DFT results

wurtzite AlN (P63mc, no. 186), Si on the Al site adjacent to an Al monovacancy (Si_Al–V_Al), charge state -1, total spin 1/2, approximate point group C1 by PBEsol on HSE06 geometries → integrated spin density summed over all Al sites 0.03 electrons, integrated spin density summed over all N sites 0.97 electrons, integrated spin density summed over all Si sites 0.00 electrons
alpha-Al2O3 (R-3c), Nb on Al's site, charge 0, spin 1, about C3 symmetry by PBEsol on HSE06 geometries → integrated spin density summed over all Al sites 0.07 electrons, integrated spin density summed over all Nb sites 1.44 electrons, integrated spin density summed over all O sites 0.49 electrons
o-HfO2 (Pca21, no. 29), Al on the Hf site adjacent to Al on the Hf site (Al_Hf–Al_Hf), charge state -1, total spin 1/2, approximate point group C1 by DFT-HSE06 (remark: this charge is never the stable one; the electron may be partly the host's own) → integrated spin density summed over all Al sites -0.01 electrons, integrated spin density summed over all Hf sites -0.01 electrons, integrated spin density summed over all O sites 1.02 electrons